substitutional chlorine impurity (Cl_O) in amorphous InGaZnO4, O site with Zn–O = 1.96 Å and In–O = 2.03, 2.08 Å before defect formation / HISS (remark: a learned potential made the glass; not checked against measurements; one site in one model) / Fermi level, counted upwards from the conduction band minimum, at which the ion takes two electrons and parts into a neutral O vacancy and a distant ion (charge +1): -0.09 eV
one Cl atom replacing one O atom in amorphous In-Ga-Zn oxide (In:Ga:Zn atomic ratio 3:2:1), parent site O, CN = 4: Ga (1.97 Å), In (2.12, 2.19, 2.22 Å) / HSE06 (relaxed in HSE06) (remark: a learned potential made the glass; not checked against measurements; one site in one model) / Fermi level, counted upwards from the conduction band minimum, at which the ion takes two electrons and parts into a neutral O vacancy and a distant ion (charge +1): 0.19 eV
Cl_O defect in a-Ga-Zn-O (Ga/Zn = 1/1), O site with Ga–O = 1.79 Å and Zn–O = 1.90, 1.95 Å before defect formation / HISS (remark: a learned potential made the glass; not checked against measurements; one site in one model) / Fermi level, counted upwards from the conduction band minimum, at which the ion takes two electrons and parts into a neutral O vacancy and a distant ion (charge +1): -0.62 eV
F_O defect in a-Ga-Zn-O (Ga/Zn = 1/2), on a host O site, original nearest neighbours Ga (1.86 Å), Ga (1.87 Å) and Zn (2.00 Å) / DD-PBE0 (remark: a learned potential made the glass; not checked against measurements; one site in one model) / Fermi level, counted upwards from the conduction band minimum, at which the ion takes two electrons and parts into a neutral O vacancy and a distant ion (charge +1): -0.34 eV
one Cl atom replacing one O atom in amorphous In-Ga-Zn oxide (In:Ga:Zn atomic ratio 1:1:2), site mean / DD-PBE0 (remark: a learned potential made the glass; not checked against measurements; the sites that gave a value needn't be typical) / Fermi level, counted upwards from the conduction band minimum, at which the ion takes two electrons and parts into a neutral O vacancy and a distant ion (charge +1): -0.06 eV
substitutional fluorine impurity (F_O) in amorphous Ga2O3, at the oxygen site whose three bonds to gallium measured 1.86, 1.89 and 1.96 Å before defect formation / HSE06 (relaxed in HSE06) (remark: a learned potential made the glass; not checked against measurements; one site in one model) / Fermi level, counted upwards from the conduction band minimum, at which the ion takes two electrons and parts into a neutral O vacancy and a distant ion (charge +1): 0.04 eV
F on O's site in amorphous In-Ga-Zn oxide (In:Ga:Zn = 1:4:1), at an O site originally bonded to Ga at 1.83 Å, Ga at 1.87 Å, In at 2.25 Å / DFT-r2SCAN (remark: a learned potential made the glass; not checked against measurements; one site in one model) / Fermi level, counted upwards from the conduction band minimum, at which the ion takes two electrons and parts into a neutral O vacancy and a distant ion (charge +1): 0.38 eV
one F atom replacing one O atom in amorphous In-Ga-Zn oxide (In:Ga:Zn atomic ratio 1:1:4), at an O site with original Zn–O bonds of 1.97 and 1.97 Å and In–O bonds of 2.08 and 2.48 Å / HISS (remark: a learned potential made the glass; not checked against measurements; one site in one model) / Fermi level, counted upwards from the conduction band minimum, at which the ion takes two electrons and parts into a neutral O vacancy and a distant ion (charge +1): 0.15 eV